We ran r2SCAN + spin-orbit coupling on monazite lanthanum phosphate and found that its valence-band spin splitting is 0.00 meV, its linear-in-k valence-band spin-splitting parameter is 0.00 eV Å, its CB spin splitting is 0.00 meV and its spin-splitting coefficient αCB is 0.00 eV Å.